* Sc2CuPS2 in R3m: r2SCAN K0 94 GPa
* Sc2Cu3YS6 in P2/m: r2SCAN K0 76 GPa
* In2BiTe in R-3m: r2SCAN K0 47 GPa
* ZnRbBrCl2 in Pnma: r2SCAN K0 14 GPa
* AlK5O4 in P2_1/c: r2SCAN K0 33 GPa
* Y3Te5 in Pmmm: r²SCAN+rVV10 K0 53 GPa
* K5O2Br3 in P4/mmm: r²SCAN+rVV10 K0 20 GPa
* Fe5O8 in P4_32_12: r²SCAN+U K0 147 GPa